Computed values

| crystal | space group | system | theory | remark | result |
|---|---|---|---|---|---|
| monoclinic ZrO2 | P21/c | substitutional gallium on the zirconium site neighboring substitutional germanium on the zirconium site (Ga(Zr)–Ge(Zr)), charge 0, spin 1/2, about C1 symmetry, nucleus: O with 1 Ga at 1.91 Å and 2 Zr at 2.21 to 2.25 Å, 2.26 Å from the atom with the most spin | r2SCAN on HSE06 geometries | a lower, rearranged state exists; in a test radical the isotropic part was over 25% off the all-electron value | isotropic ¹⁷O hyperfine coupling a -81.7 MHz; axial ¹⁷O hyperfine coupling b (A∥ = a + 2b) -61.9 MHz |
| TiN(111), Ti-terminated, no adsorbates | - | etch step SF6(g) → 6 F (each on 3 Ti) + S (on 3 Ti) (SF6 breaking its S-F bond), 0.93 nm² surface cell | rev-vdW-DF2//r2SCAN+rVV10 | not checked against measurements; its electronic state is in doubt; r2SCAN+rVV10's magnetism here may be an artefact | adsorption energy before reaction (negative if bound) -0.19 eV |
| zinc-blende GaAs | F-43m | Si on As's site next to a vacancy of As, charge -1, spin 1/2, about C1 symmetry, nucleus: As with 4 Ga at 2.44 to 2.48 Å, 2.48 Å from the atom with the most spin | DD-PBE0 on HSE06 geometries | this charge is never the stable one | quadrupole coupling eQVzz/h of ⁷⁵As 29.9 MHz; net spin on the atom (in its Voronoi cell) 0.060 electrons |
| adsorbate-free RuAl(110) | - | ordered monolayer of the carboxylic acid C13H23F3O2 (R-COOH → RCOO* + ½ H2, R = 12,12,12-trifluorododecyl), 2-molecule cell, 3.19 molecules/nm² | optB88-vdW on rev-vdW-DF2 geometries | not checked against measurements; r2SCAN+rVV10's magnetism here may be an artefact | reaction energy per molecule (from the uncoated surface and the gas, negative if favourable) -2.74 eV |
| zircon (ZrSiO4) | - | substitutional nitrogen on the oxygen site neighboring an oxygen-site vacancy (N(O)–V(O)), ground-state configuration in each charge state | HSE06 hybrid DFT | the spin is unsure; the pair may not be bound; its two charges lie on unlike sites or axes; not checked against measurements | transition level above the valence band top at a hydrostatic volume change of -1.5% (-1/-3) 6.399 eV; transition level above the valence band top at a hydrostatic volume change of +1.5% (-1/-3) 6.252 eV; transition level above the valence band top at -2% biaxial strain in the (001) plane (-1/-3) 6.338 eV; transition level above the valence band top at +2% biaxial strain in the (001) plane (-1/-3) 6.293 eV; transition level above the valence band top at -1% strain under uniaxial stress along [100] in the most favourable orientation (-1/-3) 6.332 eV; transition level above the valence band top at +1% strain under uniaxial stress along [100] in the most favourable orientation (-1/-3) 6.324 eV |
| SiBCN (amorphous, 8 at% H, model formula Si28B24N54C8H10) | - | one NO molecule, deepest energy well in a single cell, centered 3.01 Å from the closest atom of the undisturbed matrix, with a closest contact of 2.44 Å between N and H | PBE0-D3(BJ) on r2SCAN+rVV10 geometries | not checked against measurements; the glass is a bond-switching model; the search can miss sites where the gas takes an electron or reacts; for the intact gas, which may also react with the glass | solution energy (from the free gas, negative if bound) -0.40 eV |
| aqueous-phase reaction of HF2⁻/NH4⁺ with the low-k OSG model cluster Si(CH3)2(OH)–OSiH3 that breaks the Si–O bond | - | microsolvated by 3 additional H2O, c(preassociated etchant) = 1 mol/L, associative path | ωB97M-V/SMD//B3LYP-D4 | this method missed its lab check; the change with temperature is unreliable | Gibbs energy barrier at 80 °C (largest rise from the reactants or any minimum reached first) 83.9 kJ/mol; log10 of the Eyring rate per bond in s⁻¹ (80 °C, 1 mol/L of preassociated etchant) 0.5 |
| decomposition of adsorbed MoBr4 to adsorbed MoBr3 and adsorbed Br on silicon-terminated Mo3Si(110) with 8.9 preadsorbed silicon atoms per square nanometer | - | surface cell area 1.35 nm² | harmonic transition-state theory on rev-vdW-DF2 | this method missed its lab check on clean surfaces' barriers; an adsorbed state may be short-lived; the saddle has no imaginary mode on a rigid slab; may be too fast, as any rise to the separated fragments isn't counted | log10 of the forward rate constant in s⁻¹ (200 °C) 12.2; log10 of the forward rate constant in s⁻¹ (300 °C) 12.2; log10 of the forward rate constant in s⁻¹ (400 °C) 12.2 |
| Aurivillius-phase SrBi2Ta2O9 | Cmc21 | Mn on Bi's site | r2SCAN with HSE06 band edges | a further charge may be stable; this method missed its lab check | highest stable charge 4 e; lowest stable charge -1 e |
| zinc-blende GaP | F-43m | substitutional silicon on the gallium site neighboring a gallium-site vacancy (Si(Ga)–V(Ga)), defect charge -2, Cs point symmetry | r2SCAN meta-GGA | - | mean distance from Si to 4 P neighbours (for the defect's Si, 64-site cell, one k-point) 2.284 Å; net spin moment 0 μB |
| Si28B6P4O75 glass (a borophosphosilicate with Si, B and P in the atomic proportions 14:3:2) | - | reaction P-O + HBr → P-Br + H-O of one molecule with one P-O bond, reaction at P in 4-fold O coordination, cleaving a representative 1.58 Å bond to O that links 1 B and 1 P at an angle of 140° | PBE0-D3(BJ) on r2SCAN+rVV10 geometries | the same calculation in r2SCAN+rVV10 missed its lab check on reaction energies; the glass is a bond-switching model; other bonds change too | reaction energy (from the free gas and the empty glass, negative if favourable) 0.55 eV |
| atomic F on the N-terminated ε-TaN(10-11) surface | - | F at its most stable site, 1.2 atoms/nm² | r2SCAN+rVV10 on rescaled rev-vdW-DF2 geometries | the same calculation in rev-vdW-DF2 missed its lab check on pure metals | adsorption energy (F taken from gaseous HF minus ½ H2, negative if exothermic) -2.59 eV |
| wet-etch step in which aqueous HF2⁻ breaks the Zr-O bond of the ZrO2 cluster model Zr(OH)3-OZr(OH)3 | - | with 2 extra explicit water molecules and 1 M etchant, route where the new group first attaches to the metal | PBE0-D3(BJ)/SMD//B3LYP-D4 | this method missed its lab check; includes the metal's uptake of water; the metal may hold too few waters; forms with a further bridge, which can be much lower, were left out | Gibbs energy of the third intermediate relative to the separated reactants (with the bond whole and a new group other than water on the metal, 25 °C) -115.3 kJ/mol; Gibbs energy of the fourth transition state relative to the separated reactants (Zr-O breaks, 25 °C) -63.1 kJ/mol; Gibbs energy of the product complex relative to the separated reactants (25 °C) -76.9 kJ/mol |
| O/Cu(111) at a coverage of 9.1 atoms/nm² | - | recoil ejection of Cu from the surface, θ = 0° kick along the outward normal to Cu, 7.825 eV, anchored by 6 Cu-Cu and 2 Cu-O bonds, 0.75 Å below the highest atom, 0.66 nm² cell, 0 K, single trajectory | r2SCAN molecular dynamics | may be off, as the trajectory didn't conserve energy well | rise of the Cu (at 10.52 fs) 0.50 Å; rise of the Cu (at 22.64 fs) 1.04 Å; rise of the Cu (at 36.05 fs) 1.57 Å; rise of the Cu (at 48.67 fs) 2.01 Å; rise of the Cu (at 66.07 fs) 2.54 Å; rise of the Cu (at 87.07 fs) 3.06 Å |
| reaction Al(CH3)(Cp)* → Al(CH3)* + (Cp)* on Al-terminated Ni2Al3(10-11) | - | - | RPBE//rev-vdW-DF2 | this method puts whole depositions too far uphill | reaction energy (each species adsorbed separately) -1.14 eV |
| gaseous PH(CF3) | - | name: hydrido(trifluoromethyl)phosphorus | G0W0@ωB97X-D3(BJ)//ωB97X-D3(BJ) | not checked against measurements | binding energy of occupied level 7 (counted from the highest, with levels of like energy grouped) 17.0 eV; binding energy of occupied level 8 (counted from the highest, with levels of like energy grouped) 18.0 eV; binding energy of occupied level 9 (counted from the highest, with levels of like energy grouped) 18.4 eV; binding energy of occupied level 10 (counted from the highest, with levels of like energy grouped) 20.3 eV; binding energy of occupied level 11 (counted from the highest, with levels of like energy grouped) 21.4 eV; binding energy of occupied level 12 (counted from the highest, with levels of like energy grouped) 21.9 eV |